{"formula": "half-Heusler ZrPtSn", "case": "uniaxially strained by +3% along [001], zero transverse strain", "xc": "r2SCAN", "energy relative to the unstrained cell [meV/atom]": 12.98, "uniaxial stress, positive in tension [GPa]": 6.221}
{"formula": "Na3TeF", "sg": "Pm-3m", "case": "-0.8% (001) biaxial strain", "xc": "PBEsol", "energy relative to the unstrained cell [meV/atom]": 0.674, "mean in-plane stress, positive in tension [GPa]": -0.584}
{"formula": "zinc blende BP", "sg": "F-43m", "case": "uniaxially strained by +2% along [110]", "xc": "PBEsol", "energy relative to the unstrained cell [meV/atom]": 5.254, "uniaxial stress, positive in tension [GPa]": 7.229}
{"formula": "ZnTiF6", "sg": "Fm-3m", "case": "-1.5% biaxial strain in the (001) plane", "xc": "r2SCAN", "energy relative to the unstrained cell [meV/atom]": 5.019, "mean in-plane stress, positive in tension [GPa]": -3.847}